First-principles data

r2SCAN+rVV10 gives H2Se adsorbed on bare Si(100), with buckled dimers (p(2×2)) (coverage 0.85 per nm², reacted: split into SeH (on Si) and H (on Si), 1 Se-H bond opened) a shortest bond length between an Se atom of the adsorbate and an Si atom of the surface of 2.30 angstrom and a shortest bond length between an H atom of the adsorbate and an Si atom of the surface of 1.49 angstrom.